Simulation summary

monoclinic MgB12H9 (C2/m), (1 0 0) slab by r²SCAN => specific surface energy 0.5 J/m^2
trigonal Hf2Ta2B2C3 (P-3m1), (01-12) slab by r²SCAN => specific surface energy 2.4 J/m^2
orthorhombic ordered Cu2Te0.5Se2.5 (Pmmn), (1 0 0) slab by r²SCAN => specific surface energy 0.2 J/m^2
orthorhombic Sc2Nb3Mn9Al (Imma), (0 1 1) slab by PBEsol => specific surface energy 2.6 J/m^2
Sc2SnSb2S8 (C2/m), (001) surface by r2SCAN+rVV10 => specific surface energy 0.2 J/m^2
cubic MnZn2 (Fd-3m), (1 0 0) slab by r²SCAN => specific surface energy 1.5 J/m^2
orthorhombic TiFeAl (Cmcm), (0 0 1) slab by PBEsol => specific surface energy 2.1 J/m^2
monoclinic Mn2Ni2GaAs (P21/m), (1 0 0) slab by r²SCAN => specific surface energy 1.3 J/m^2
trigonal Zr2NI2 (P-3m1), (0001) slab by r2SCAN+rVV10 => specific surface energy 0.2 J/m^2
cubic PbZrO3 (Pm-3m), (100) surface by r²SCAN (remark: perhaps lowered by a distortion) => specific surface energy 1.0 J/m^2
SrPdSi (P213), (201) surface by r²SCAN => specific surface energy 1.1 J/m^2
rhombohedral Mo8O21 (R-3m), (0001) slab by r2SCAN+U => specific surface energy 0.1 J/m^2
monoclinic LiBO2 (Cc), (2 0 1) slab by r²SCAN => specific surface energy 1.0 J/m^2
Co3Ni4B3 (P63mc), (10-11) surface by r²SCAN => specific surface energy 2.6 J/m^2
rhombohedral Cr2(CN2)3 (R-3c), (10-11) slab by r²SCAN => specific surface energy 1.0 J/m^2
orthorhombic ordered NbAs0.5P0.5 (Pmn21), (1 0 1) slab by PBEsol => specific surface energy 1.8 J/m^2
cubic NaBaMnRuO6 (F-43m), (1 0 0) slab by r²SCAN => specific surface energy 0.9 J/m^2
monoclinic PoTeSe (P21/m), (0 0 1) slab by r2SCAN+rVV10 => specific surface energy 0.2 J/m^2
orthorhombic Mn2TeCl2 (Ibam), (1 0 0) slab by r2SCAN+rVV10 => specific surface energy 0.3 J/m^2
monoclinic Th4CoPd14In (C2/m), (2 0 -1) slab by PBEsol => specific surface energy 1.7 J/m^2
orthorhombic LaCoB4 (Pbam), (2 1 1) slab by r²SCAN => specific surface energy 1.6 J/m^2
tetragonal Nb4O5 (P42/nmc), (1 0 1) slab by r²SCAN => specific surface energy 1.8 J/m^2
tetragonal Na3SbS4, (1 0 1) slab, a different cut by r²SCAN => specific surface energy 0.4 J/m^2
rhombohedral Bi2Sb2Se3 (R-3m), (10-11) slab by r2SCAN+rVV10 => specific surface energy 0.6 J/m^2